[optB88-vdW//rev-vdW-DF2] CH₃OH adsorbed on Ru(0001) precovered with 1.9 chd per nm², 1.59 nm² cell, chd: 1,3-cyclohexadiene (remark: the same calculation in rev-vdW-DF2 missed its lab check on clean surfaces): adsorption energy E_ads (negative = bound) = -0.75 eV
[r2SCAN+rVV10//rev-vdW-DF2] Rh(MeCp)(chd) adsorbed on Rh(111) precovered with 10.2 H per nm², 1.57 nm² cell, chd: 1,3-cyclohexadiene (remark: the same calculation in rev-vdW-DF2 missed its lab check on clean surfaces; the slab's lower magnetic state isn't used): adsorption energy E_ads (negative = bound) = -1.61 eV, ΔΔE_ads vs. clean surface (positive = weaker binding) = 0.12 eV